| Compound | Symmetry | System | Method | Remark | Effective mass of electrons [m_e] | lab value |
|---|---|---|---|---|---|---|
| 4H-SiC | - | +1.5% biaxial strain in the (0001) plane, other dimensions held | revPBE | - | 0.35 | unstrained SiC (4H, P63mc): electron mass = 0.36 m_e (conductivity) |
| ScCu2InO4 | C2/m | +3% biaxial strain in the (010) plane, other dimensions held | DFT-r2SCAN | - | 0.50 | - |
| Cs2AgBiBr6 double perovskite | - | -2.25% uniaxial strain along [111] | DFT-PBEsol | - | 0.28 | - |
| CdHgBe3Se5 | Imm2 | +2.4% uniaxial strain along [100] | vdW-DF2 | - | 0.15 | - |
| ScY2Al3N6 | P3m1 | - | DFT-PBEsol | doubtful | 1.22 | - |
| alpha-quartz SiO2 | - | - | vdW-DF-cx | - | 0.50 | SiO2 (amorphous): electron mass = 0.5 m_e (film, tunnelling effective mass, thermally grown thin oxide, Fowler-Nordheim tunnelling) |
| Ge2In2O5 | P-3m1 | - | DFT-PBE | doubtful: the gap is so narrow that the bands may be inverted | 0.18 | - |
| Be2InN2Cl | P-6m2 | - | DFT-r2SCAN | - | 0.29 | - |